Simulation summary

Task: estimate the r2SCAN result for Pt6Mg2B [Fm-3m, no. 225].
Answer: elastic constant (C11) 287 GPa, elastic constant (C12) 163 GPa and elastic constant (C44) 64.6 GPa

Task: estimate the r2SCAN result for AlCuLa2Se5 [Cmc2_1, no. 36].
Answer: elastic constant (C11) 135 GPa, elastic constant (C12) 50.4 GPa, elastic constant (C13) 46.8 GPa, elastic constant (C22) 81.7 GPa, elastic constant (C23) 37.5 GPa and elastic constant (C33) 103 GPa

Task: estimate the r2SCAN result for Bi2Mo3O16Te2 [C2/c, no. 15].
Answer: elastic constant (C46) 11.6 GPa

Task: estimate the r²SCAN+rVV10 result for AsS5F [P1, no. 1].
Answer: elastic constant (C44) 8.8 GPa, elastic constant (C55) 3.3 GPa, elastic constant (C66) 10.3 GPa, elastic constant (C14) 2.7 GPa, elastic constant (C15) -0.2 GPa and elastic constant (C16) -3.3 GPa

Q: What does r2SCAN give for AgMg2Sr8 [C2/m, no. 12]?
A: The elastic constant (C44) is 8.6 GPa, the elastic constant (C55) is 5.4 GPa, the elastic constant (C66) is 9.3 GPa, the elastic constant (C15) is -2.7 GPa, the elastic constant (C25) is 2.5 GPa and the elastic constant (C35) is -1.8 GPa.

Q: What does r2SCAN give for Ir6RhV [P4/mmm, no. 123]?
A: The elastic constant (C11) is 565 GPa, the elastic constant (C12) is 247 GPa, the elastic constant (C13) is 237 GPa, the elastic constant (C33) is 577 GPa, the elastic constant (C44) is 256 GPa and the elastic constant (C66) is 267 GPa.

Q: What does r2SCAN give for CrHoB4 [Pbam, no. 55]?
A: The elastic constant (C44) is 217 GPa, the elastic constant (C55) is 215 GPa and the elastic constant (C66) is 241 GPa.

Task: estimate the r²SCAN+rVV10 result for La4GeSbTe2 [P2/m, no. 10].
Answer: elastic constant (C44) 49.3 GPa, elastic constant (C55) 48.4 GPa, elastic constant (C66) 35.8 GPa, elastic constant (C15) -19.7 GPa, elastic constant (C25) 20.4 GPa and elastic constant (C35) 0.1 GPa

Q: What does r2SCAN give for ScFe4Sn6 [I-42m]?
A: The elastic constant (C11) is 137 GPa, the elastic constant (C12) is 36.4 GPa, the elastic constant (C13) is 49.6 GPa, the elastic constant (C33) is 136 GPa, the elastic constant (C44) is 26.9 GPa and the elastic constant (C66) is 13.0 GPa.

Q: What does r2SCAN give for SnSc6Ge2Te3 [C2/m, no. 12]?
A: The elastic constant (C46) is -7.6 GPa.

Task: estimate the r2SCAN result for PbZnBa [P6_3/mmc, no. 194].
Answer: elastic constant (C11) 78.8 GPa, elastic constant (C12) 16.1 GPa, elastic constant (C13) 19.3 GPa, elastic constant (C33) 47.9 GPa and elastic constant (C44) 23.8 GPa

Task: estimate the r2SCAN result for Sc4GeSbTe2 [P2/m, no. 10].
Answer: elastic constant (C46) 14.7 GPa

Task: estimate the r2SCAN result for Cr3Co3B4 [Amm2].
Answer: elastic constant (C11) 256 GPa, elastic constant (C12) 133 GPa, elastic constant (C13) 200 GPa, elastic constant (C22) 438 GPa, elastic constant (C23) 124 GPa and elastic constant (C33) 467 GPa

Q: What does r2SCAN give for Ti2Si2AsSe [P4mm]?
A: The elastic constant (C11) is 249 GPa, the elastic constant (C12) is 93.9 GPa, the elastic constant (C13) is 59.7 GPa, the elastic constant (C33) is 214 GPa, the elastic constant (C44) is 73.0 GPa and the elastic constant (C66) is 123 GPa.

Q: What does r2SCAN give for MnPt2Cu [P4/mmm]?
A: The elastic constant (C11) is 279 GPa, the elastic constant (C12) is 156 GPa, the elastic constant (C13) is 161 GPa, the elastic constant (C33) is 245 GPa, the elastic constant (C44) is 102 GPa and the elastic constant (C66) is 118 GPa.

Task: estimate the r2SCAN result for Zn2Ba3Ge4 [C2/m, no. 12].
Answer: elastic constant (C11) 82.7 GPa, elastic constant (C12) 28.0 GPa, elastic constant (C13) 22.1 GPa, elastic constant (C22) 100 GPa, elastic constant (C23) 23.9 GPa and elastic constant (C33) 96.8 GPa